Calculated properties

Within r2SCAN+rVV10, a wurtzite ZnO(0001) capacitor with N-terminated MoN(0001) electrodes under short-circuit boundary conditions (single-domain film of 8 cation layers, abrupt interfaces, NiAs-type MoN coherently strained to the film) (remark: not checked against measurements) is found to have a lower principal misfit strain in the electrode fitted to the film (+ tensile, − compressive) of -2.0 % and a higher principal misfit strain in the electrode fitted to the film (+ tensile, − compressive) of -2.0 %.
a (001)-oriented ferroelectric PbZr0.5Ti0.5O3 film (P4mm) sandwiched between short-circuited VN(001) electrodes (17 cation planes thick, ending in (Zr,Ti)O2, ordered alloy, rock-salt VN strained to fit the film, abrupt single-domain model) was studied in r2SCAN+rVV10 (remark: not checked against measurements), where its lower principal misfit strain in the electrode fitted to the film (+ tensile, − compressive) equals -2.7 % and its higher principal misfit strain in the electrode fitted to the film (+ tensile, − compressive) equals -2.7 %.